Calculated properties

crystal & space group & functional & volume per atom [Å³/atom] \\
\hline
Si$_2$C (disilicon carbide) & I-4m2 & r²SCAN+rVV10 & 13.0 \\